Compound & Space group & System & Functional & Remark & Result \\
\hline
BiRuSc$_{2}$ & #123 & zirconium on the scandium site, 1 in 16 & HSE06 & - & electronic density of states near the Fermi level (within about 0.4 eV) 0.304 states/eV per atom \\
Al$_{3}$CrLa$_{2}$ & #194 & - & WC & - & electronic density of states near the Fermi level (within about 0.4 eV) 0.739 states/eV per atom; spin polarisation of the electronic states near the Fermi level 2.39 %; largest single-site spin moment (m$_{max}$) 3.596 Bohr magnetons \\
Cr7Co & Im-3m & far pair & optB88-vdW & doubtful & electronic density of states near the Fermi level (within about 0.4 eV) 0.666 states/eV per atom; spin polarisation of the electronic states near the Fermi level 32.10 %; net spin magnetisation per cell 5.955 Bohr magnetons; largest single-site spin moment (m$_{max}$) 1.534 Bohr magnetons \\
AlTa$_{2}$C & #63 & - & r2SCAN & - & electronic density of states near the Fermi level (within about 0.4 eV) 0.316 states/eV per atom \\
AuTlSe & #12 & - & r2SCAN+rVV10+SOC & doubtful: the average over energy may be far from the value at the Fermi level itself, and can even change the other way & electronic density of states near the Fermi level (within about 0.4 eV) 0.109 states/eV per atom \\
MoTi$_{3}$Si$_{4}$ & #47 & tantalum on the molybdenum site, 1 in 4 & HSE06 & - & electronic density of states near the Fermi level (within about 0.4 eV) 0.406 states/eV per atom \\
Sn$_{2}$In$_{4}$Ag$_{2}$AuCu$_{3}$ & #42 & - & LDA & - & electronic density of states near the Fermi level (within about 0.4 eV) 0.333 states/eV per atom; energy relative to the composition-weighted average of Au$_{2}$AgIn$_{2}$Sn and Cu$_{2}$AgIn$_{2}$Sn in their P$\bar{4}$m2 forms 2.329 meV atom⁻¹ \\
Ni$_{4}$PtIr$_{3}$Si$_{8}$ & #6 & neutral iridium vacancy (next to 4 Ir and 6 Si), 32-atom cell & r2SCAN & - & electronic density of states near the Fermi level (within about 0.4 eV) 0.257 states/eV per atom \\
W$_{2}$Hf & #194 & rhenium on the tungsten site (6-fold site), 1 in 24 & r2SCAN & - & electronic density of states near the Fermi level (within about 0.4 eV) 0.461 states/eV per atom \\
ordered Ta$_{0.5}$Nb$_{0.5}$W & #47 & neutral niobium vacancy, 32-atom cell & PBEsol & - & electronic density of states near the Fermi level (within about 0.4 eV) 0.717 states/eV per atom \\
hexagonal close-packed Ni & - & zinc at a substitutional site, 1 in 36 & PBEsol & - & electronic density of states near the Fermi level (within about 0.4 eV) 1.583 states/eV per atom; spin polarisation of the electronic states near the Fermi level -68.31 %; largest single-site spin moment (m$_{max}$) 0.686 Bohr magnetons \\
ordered Ta$_{0.75}$Nb$_{0.25}$S$_{2}$ & #71 & - & r2SCAN & - & electronic density of states near the Fermi level (within about 0.4 eV) 0.493 states/eV per atom \\
Pt$_{2}$ScSi$_{2}$ & #129 & - & r2SCAN-L & - & electronic density of states near the Fermi level (within about 0.4 eV) 0.471 states/eV per atom \\
Al$_{16}$Ir$_{7}$Ti$_{6}$ & #225 & nickel on the aluminum site (13-fold site), 1 in 16 & r2SCAN & - & electronic density of states near the Fermi level (within about 0.4 eV) 0.577 states/eV per atom \\
Zr$_{3}$Hf$_{4}$C$_{7}$ & #8 & silicon on the carbon site (site 4 of 7), 1 in 21 & PBEsol & doubtful: the cell isn't fully relaxed & electronic density of states near the Fermi level (within about 0.4 eV) 0.173 states/eV per atom \\
InScSe$_{2}$ & #160 & - & PBEsol & - & electronic density of states near the Fermi level (within about 0.4 eV) 0.153 states/eV per atom \\
TiW7 & P-4m2 & Zr substituting for Ti, 1 in 4 & HSE06 & - & electronic density of states near the Fermi level (within about 0.4 eV) 0.520 states/eV per atom \\
SnZrNb2S8 & P3m1 & neutral S vacancy (site 3 of 8), 48-atom cell & r2SCAN+D3(BJ)-ATM & - & electronic density of states near the Fermi level (within about 0.4 eV) 0.433 states/eV per atom \\
Zn$_{8}$Ir$_{4}$Ca & #139 & neutral zinc vacancy (next to 4 Ir and 6 Zn), 26-atom cell & PBEsol & - & electronic density of states near the Fermi level (within about 0.4 eV) 0.432 states/eV per atom \\
Na16Ba6N & Im-3m & neutral Ba-on-Na antisite (6-fold site), 46-atom cell & r2SCAN & - & electronic density of states near the Fermi level (within about 0.4 eV) 0.764 states/eV per atom \\
TiHf$_{7}$C$_{6}$N$_{2}$ & #8 & neutral nitrogen vacancy (site 1 of 2), 32-atom cell & rMS-RPBEl & - & electronic density of states near the Fermi level (within about 0.4 eV) 0.176 states/eV per atom \\
Ga$_{2}$CuPtSr & #67 & tin on the gallium site (5-fold site), 1 in 12 & PBEsol & - & electronic density of states near the Fermi level (within about 0.4 eV) 0.477 states/eV per atom \\
WTi2IrO8 & Cmm2 & F substituting for O (site 2 of 4), 12.5% F & r2SCAN & - & electronic density of states near the Fermi level (within about 0.4 eV) 0.397 states/eV per atom \\
Au$_{2}$Ti & #139 & platinum on the titanium site, 1 in 9 & OFR2 & - & electronic density of states near the Fermi level (within about 0.4 eV) 0.656 states/eV per atom; spin polarisation of the electronic states near the Fermi level 19.27 %; net spin magnetisation per cell 2.913 Bohr magnetons; largest single-site spin moment (m$_{max}$) 0.497 Bohr magnetons \\